At the HSE06, with r2SCAN's spin-orbit correction level, HfTe₂O₈ [P2₁] (wavelength: 266, thickness: 1200, diameter: 40, bias: 3, gap: HSE06, bands: semilocal) shows a theoretical absorber energy bandgap (Eg) in the photodiode of 3.06 eV.

At the r2SCAN level, the (01-12) face of Tl₄(TeO₃)₃ [R3] shows a surface energy of 0.27 J/m².

At the r2SCAN level, the (111) face of SmNiB₄ [I4/mmm] (spin polarisation off) shows a surface energy of 1.93 J/m².

At the r2SCAN level, the (110) face of russellite Bi₂WO₆ (remark: perhaps lowered by a distortion) shows a surface energy of 0.67 J/m².

According to r2SCAN+rVV10, TeSe [C2/m] has a hyperbolic bandwidth of 0.00 eV, a CIELAB chroma of 1, a CIE 1976 lightness (L*) of 95, a redness (a*) of 0.00, a b* component in CIE L*a*b* color space of 1 and a minimum plasma energy over polarizations of 6.59 eV.

At the r2SCAN+rVV10 level, MoO₃ [R3c] shows a shear modulus of 31 GPa and a Young's modulus of 75 GPa.

According to r2SCAN, the (100) face of SbP [Fm-3m] (remark: perhaps lowered by a distortion) has a surface energy of 0.28 J/m².

According to PBEsol, the (110) surface of HfNb4Mo [P4/mmm] has a vacuum work function of 4.51 eV.

At the HSE06 level, Ca₇Ge₂Bi₂ [R-3m] shows a theoretical band gap of 1.16 eV.

At the r2SCAN+rVV10 level, the (01-12) face of rhombohedral GeSe shows a surface energy of 0.35 J/m².

At the r2SCAN+U level, the (210) surface of NiO2 [Fd-3m] (no spin) shows a surface energy of 1.87 J/m².

According to HSE06, CaSnSe₂ [P4/mmm] has a density of 4.89 g cm⁻³ and a decomposition energy ΔEd (compound minus competing phases) of 20 meV atom⁻¹.

At the HSE06 level, KCuO₂ [Cmcm] (temperature: 300) shows a κph at room temperature along the most thermally conductive direction, from the BTE at the HSE06 level of 14.77 W m-1 K-1, a HSE06-BTE average κ_lat at room temperature with no isotope scattering of 6.54 W m-1 K-1, a 4-phonon scattering normalised by total scattering for heat-transporting modes at room temperature (phonon Boltzmann equation, HSE06 hybrid DFT) of 16.6 %, a Λ50 at room temperature (phonon BTE, HSE06) of 8.0 nm, an a-axis lattice thermal conductivity at room temperature (BTE, HSE06) of 1.78 W m-1 K-1 and a κ_lat along the b axis at room temperature from the phonon Boltzmann equation in HSE06 of 2.79 W m-1 K-1.

At the r2SCAN level, the (210) face of Na₄AgAu [P4/mcc] shows a surface energy of 0.41 J/m².

At the r2SCAN+U level, La₂NpO₄S [P4/mmm] shows a density of 7.36 g cm⁻³ and a decomposition energy ΔEd (compound minus competing phases) of 56 meV atom⁻¹.

According to r2SCAN+DMFT at 600 K with J = 1.1 eV and a fixed double counting, SrMn₂GaAs₃ [R3m] (j: 1.1, double counting: fixed, bands: r2scan, kelvin: 600) has a resistivity change with the assumed scattering rate scaled by 0.1 of 87 %.

At the r2SCAN level, SrCaNi₂H₆ [Amm2] shows a largest local moment of 0.35 μ_B and a magnetization of 0.00 T.

According to r2SCAN, the (01-15) face of MgBe₃B₂N₂ [R3m] has a surface energy of 1.78 J/m².

According to HSE06, Bi₂AsTe₂SI₃ [P3m1] has a theoretical band gap of 1.16 eV.

According to r2SCAN+U, zircon LuVO₄ has a shear modulus of 58 GPa and a Young's modulus of 155 GPa.

According to HSE06, CaGaB2O5(OH) [Pna21] has a theoretical band gap of 6.18 eV.

According to a fit to the RPA's screening (on r2SCAN's bands), Zn₂PN₃ [Cmc2₁] has a screening parameter of 1.48 Å⁻¹.

At the r2SCAN+rVV10 level, LaMg₂Sb₂ [P-3m1] shows a mean atomic volume of 28.8 Å3/atom.

According to r2SCANh, Zn₄Se₃S [P-43m] (remark: without LO-TO splitting) has a highest-frequency Γ mode without LO–TO splitting of 287 cm⁻¹.